{"formula": "La3InO3", "sg": "C2/m", "case": "neutral V_O (site 3 of 3), 28-atom cell", "xc": "GGA-PBEsol", "remark": "doubtful: it relaxed to a cell whose proportions differ from the given one's by over 8%", "electronic density of states near the Fermi level (within about 0.4 eV) [states/eV per atom]": 0.388}
{"formula": "hexagonal Ti3Sn", "case": "vanadium dopant on a Sn site, 1 in 6", "xc": "HSE06", "electronic density of states near the Fermi level (within about 0.4 eV) [states/eV per atom]": 0.716}
{"formula": "VWIr2", "sg": "P4/mmm", "case": "neutral W vacancy, 32-atom cell", "xc": "r²SCAN+D3(BJ)+SOC", "electronic density of states near the Fermi level (within about 0.4 eV) [states/eV per atom]": 0.838}
{"formula": "A15 V3Au", "sg": "Pm-3n", "case": "Mg substituting for Au, 1 in 8", "xc": "r²SCAN+SOC", "electronic density of states near the Fermi level (within about 0.4 eV) [states/eV per atom]": 1.252}
{"formula": "ThIrSi3", "sg": "I4mm", "case": "Ga substituting for Si (5-fold site), under -2% of biaxial strain in the (001) plane (on the ordered crystal's own axes), 16.7% Ga", "xc": "LDA+SOC", "electronic density of states near the Fermi level (within about 0.4 eV) [states/eV per atom]": 0.392}
{"formula": "MoMn2B4", "sg": "Immm", "case": "neutral B_Mn, 35-atom cell", "xc": "GGA-PBEsol", "electronic density of states near the Fermi level (within about 0.4 eV) [states/eV per atom]": 0.431, "spin polarisation near the Fermi level [%]": -19.70, "total magnetic moment per cell [μ_B]": 12.41, "highest spin moment of any atom [μ_B]": 1.679}
{"formula": "AgBrCl", "case": "neutral Br_Cl in a sheet, 36-atom cell", "xc": "GGA-PBEsol", "electronic density of states near the Fermi level (within about 0.4 eV) [states/eV per atom]": 0.744}
{"formula": "La3PdCu3", "sg": "Imm2", "case": "neutral V_Cu (next to 2 Cu), 35-atom cell", "xc": "HSE06", "electronic density of states near the Fermi level (within about 0.4 eV) [states/eV per atom]": 0.699}